Simulation summary

RbLi2YCl6 (R-3) (+1.8% shear strain between [0001] and [1-100]) was studied in DFT-r2SCAN (remark: without LO-TO splitting), where its top zone-centre optical mode equals 320 1/cm.